{"formula": "4H-SiC", "sg": "P6_3mc", "case": "chlorine at the carbon position complexed with gallium at the silicon position, most favourable atomic arrangement for each defect charge", "xc": "DD-r2SCAN", "remark": "not checked against measurements", "relaxation volume in charge state +1 with the Fermi level at the valence band maximum [Å³]": 14.6, "relaxation volume ΔV_rel of the +1 charge state, Fermi energy at the conduction band edge [Å³]": 15.0, "sensitivity of the defect formation energy to biaxial tensile strain in the (001) plane, charge state +1, electron chemical potential at the VBM [meV/%]": -470, "rate of change of the formation energy with uniaxial-stress tensile strain along [100], q = +1, Fermi energy at the valence band edge, lowest value over orientations [meV/%]": -195, "max. dE_f/dε over orientations (uniaxial stress ∥ [100], tensile ε > 0, q = +1, EF = E_VBM) [meV/%]": -172}
{"formula": "unmodified (001) face of monoclinic-phase WO3", "case": "etch step ClF3(g) → ClF (on 1 O) + 2 F (each on 1 W) (ClF3 breaking its Cl-F bond), 1.08 nm² surface cell", "xc": "rev-vdW-DF2//r2SCAN+rVV10", "remark": "not checked against measurements; the saddle covers only part of the step; the saddle may be that of another motion", "reaction barrier with respect to the adsorbed reactant [eV]": 0.58, "TS energy relative to separated reactants [eV]": -0.34, "Eb,rev [eV]": 1.16}